Calculated properties

Q: What does PET-MAD-S 1.6 (machine-learned potential) give for Ir7Pb6Y4 (Im-3m) (under uniaxial strain of -0.5% in the [001] direction)?
A: The energy difference ΔE with respect to the unstrained lattice is 0.308 meV atom⁻¹ and the uniaxial stress (+ tensile, − compressive) is -0.924 GPa.

Q: What does DFT (PBEsol) give for Al4As3Ga4Sb5 (P3m1) (-1.5% (11-20) biaxial strain)?
A: The energy difference ΔE with respect to the unstrained lattice is 4.513 meV atom⁻¹ and the mean biaxial stress (tension positive) is -1.802 GPa.

Task: estimate the DFT (PBEsol) result for Cs2PbTe2 (Ibam) (-2.4% (001) biaxial strain).
Answer: energy difference ΔE with respect to the unstrained lattice 5.317 meV atom⁻¹ and mean biaxial stress (tension positive) -0.749 GPa

Task: estimate the PET-MAD-S 1.6 (machine-learned potential) result for Al3Co3Nb2 (P4mm) (+2.25% strain along the [110] axis, no transverse cell relaxation).
Answer: energy difference ΔE with respect to the unstrained lattice 6.607 meV atom⁻¹ and uniaxial stress (+ tensile, − compressive) 6.702 GPa